DFT results

We ran BLYP on a (11-20)-oriented surface of B4N2AsP [R3m, #160] (film 5.9 angstroms in thickness) (remark: doubtful: it includes the strain energy of another functional's geometry) and found that its surface energy σ is -1.11 J m-2.
When a (11-20)-oriented surface of Ti2CN [R-3m, #166] (film 7.6 angstroms in thickness) is calculated with DFT (PBE), the surface energy σ is 3.09 J m-2.
When a (11-20)-oriented surface of lanthanum yttrium lutetium oxide LaY2LuO6 [P3m1, #156] (film 5.5 angstroms in thickness) is calculated with DFT (PBEsol), the surface energy σ is 1.36 J m-2.
We ran DFT (PBEsol) on a (100)-oriented surface of magnesium titanium oxide Mg2Ti3O8 [C2/m, #12] (film 14.6 angstroms in thickness) (remark: doubtful: it includes the strain energy of another functional's geometry) and found that its surface energy σ is 0.75 J m-2.
When a (100)-oriented surface of vanadium molybdenum germanide VMoGe4 [P21/m, #11] (film 6.3 angstroms in thickness) is calculated with PET-MAD-S 1.6 (machine-learned potential), the surface energy σ is 1.75 J m-2.
We ran r²SCAN+rVV10 on a (110)-oriented surface of chalcopyrite BeSnAs2 [I-42d, #122] (film 15.8 angstroms in thickness) (remark: doubtful: it includes the strain energy of another functional's geometry) and found that its surface energy σ is 0.99 J m-2.
We ran SevenNet-l3i5 (machine-learned potential) on the (010) surface of Co4SiGe [P21/m] (7.4 Å film) and found that its surface energy σ is 1.93 J m-2.
When the (100) surface of FeTeSe [Pmn21] (9.4 Å film) is calculated with PET-OMAD-S (machine-learned potential), the surface energy σ is 1.09 J m-2.
When a (001)-oriented surface of dicobalt carbide [Pnnm, #58] (film 7.1 angstroms in thickness) is calculated with DFT-LDA, the surface energy σ is 3.45 J m-2.
We ran MACE-MPA-0 (machine-learned potential) on a (001)-oriented surface of scheelite-type zirconium silicate (film 10.6 angstroms in thickness) and found that its surface energy σ is 0.82 J m-2.
When a (010)-oriented surface of Cd3SSe2 [Imm2, #44] (film 19.1 angstroms in thickness) is calculated with DFT (PBEsol), the surface energy σ is 0.34 J m-2.
When a (001)-oriented surface of WGeSi [Cmcm, #63] (film 11.5 angstroms in thickness) is calculated with DFT (PBE) (remark: doubtful: it includes the strain energy of another functional's geometry), the surface energy σ is 1.91 J m-2.
We ran r2SCAN meta-GGA on a (110)-oriented surface of lithium [Fm-3m, #225] (film 9.2 angstroms in thickness) and found that its surface energy σ is 0.54 J m-2.
When a (010)-oriented surface of orthorhombic indium monosulfide [Pnnm, #58] (film 5.3 angstroms in thickness) is calculated with MACE-MPA-0+D3(BJ) (machine-learned potential), the surface energy σ is 0.69 J m-2.
When a (10-10)-oriented surface of magnesium telluride [P63mc, #186] (film 12.0 angstroms in thickness) is calculated with DFT (PBE), the surface energy σ is 0.37 J m-2.
When a (010)-oriented surface of magnesium tin oxide MgSnO2 [P21/m, #11] (film 5.3 angstroms in thickness) is calculated with r2SCAN meta-GGA (remark: doubtful: it includes the strain energy of another functional's geometry), the surface energy σ is 0.95 J m-2.
We ran PW91 on a (0001)-oriented surface of dhcp copper (film 6.2 angstroms in thickness) (remark: doubtful: it includes the strain energy of another functional's geometry) and found that its surface energy σ is 1.25 J m-2. Measurements on Cu (phase not stated) find a mean surface energy of 1.72 J/m² (at the melting point).
We ran DFT (PBEsol) on a (100)-oriented surface of yttrium ruthenium silicide YRu2Si2 [I4/mmm, #139] (film 4.1 angstroms in thickness) and found that its surface energy σ is 2.44 J m-2.
We ran SevenNet-l3i5 (machine-learned potential) on a (001)-oriented surface of monoclinic hafnium oxide (film 10.5 angstroms in thickness) and found that its surface energy σ is 1.32 J m-2.
When a (100)-oriented surface of ZrCuSiAs [P4/nmm, #129] (film 3.6 angstroms in thickness) is calculated with optB88-vdW (remark: doubtful: it includes the strain energy of another functional's geometry), the surface energy σ is 1.63 J m-2.
We ran SevenNet-l3i5 (machine-learned potential) on the (100) surface of Cr2Tl [I4/mmm] (4.5 Å film) and found that its surface energy σ is 1.69 J m-2.
When a (100)-oriented surface of titanium niobium germanide TiNbGe2 [Cmmm, #65] (film 5.4 angstroms in thickness) is calculated with PET-OMAD-S (machine-learned potential), the surface energy σ is 1.90 J m-2.
When a (11-20)-oriented surface of Mo-Ru compound MoRu [P-6m2, #187] (film 8.2 angstroms in thickness) is calculated with DFT (PBEsol), the surface energy σ is 2.93 J m-2.
We ran MACE-MPA-0 (machine-learned potential) on a (11-20)-oriented surface of Co-Fe compound CoFe [R-3m, #166] (film 5.1 angstroms in thickness) and found that its surface energy σ is 2.27 J m-2.
When the (010) surface of GeSi4C [Cm] (7.2 Å film) is calculated with DFT-LDA (remark: doubtful: it includes the strain energy of another functional's geometry), the surface energy σ is 1.39 J m-2.
When the (11-20) surface of GaAlNP [R3m] (3.5 Å film) is calculated with PBE+D4 (remark: doubtful: it includes the strain energy of another functional's geometry), the surface energy σ is 0.72 J m-2.
We ran SCAN on the (11-20) surface of Mg2AsCl [R3m] (10.9 Å film) (remark: doubtful: it includes the strain energy of another functional's geometry) and found that its surface energy σ is 0.05 J m-2.
We ran r2SCAN meta-GGA on a (11-20)-oriented surface of In3P2As [P3m1, #156] (film 8.5 angstroms in thickness) and found that its surface energy σ is 0.65 J m-2.
When a (100)-oriented surface of Co-Ni-Al compound CoNiAl2 [Pmma, #51] (film 6.1 angstroms in thickness) is calculated with BLYP (remark: doubtful: it includes the strain energy of another functional's geometry), the surface energy σ is 1.21 J m-2.
When a (11-20)-oriented surface of 6R-calcium disilicide [R-3m, #166] (film 9.7 angstroms in thickness) is calculated with r2SCAN meta-GGA (remark: doubtful: it includes the strain energy of another functional's geometry), the surface energy σ is 1.01 J m-2.
When a (110)-oriented surface of thortveitite (scandium disilicate) [C2/m, #12] (film 5.0 angstroms in thickness) is calculated with DFT-LDA, the surface energy σ is 1.25 J m-2.
When a (11-20)-oriented surface of magnesium zinc oxide Mg3ZnO4 [R-3m, #166] (film 6.0 angstroms in thickness) is calculated with DFT (PBEsol), the surface energy σ is 2.05 J m-2.